Formula  Space group  Functional  Cell volume per atom [A^3/atom]
Y3PtAl3Ge2  #189  r2SCAN meta-GGA  19.8